Crystal	Symmetry	Method	Debye temperature from elastic wave velocities [K]
CuYP	P6̄m2, #187	HSE	464.1
Zn₅CdTe₆	R3m, #160	GGA-PBEsol	209.8